Within DFT (r2SCAN), an ordered alloy with Sb on 1 of 16 Ge sites in Ge (space group Fd-3m) (neutral Ge15Sb cell of symmetry R3m, in tension along [111], other stresses relaxed) (remark: not checked against measurements; earlier instabilities weren't tested) is found to have an ideal tensile strength (first peak of the true stress) of 11.9 GPa, an engineering tensile strain at the peak stress of 17.5 % and a change in the ideal tensile strength from the pure host's of -18.5 %.

Within DFT-PBEsol, CdSe (space group No. 186) (wurtzite, uniaxial tension along [21̄1̄0], all other stress components relaxed) (remark: the same calculation in r2SCAN missed its lab check) is found to have an ideal tensile strength (first peak of the true stress) of 5.08 GPa.